formula & system & theory & remark & isotropic Si-29 hyperfine coupling of the atom with the most spin (charge state +1) [MHz] \\
\hline
Si at the C site near the SiO2/polar 4H-SiC interfaces, model no. 3 & 0.7 Å deep in 4H-SiC from interface 1, SiO2 on the (0001) Si face, 4-fold Si-coordinated site & DFT-HSE06 & one site in one model; this method missed its lab check & 9.2 \\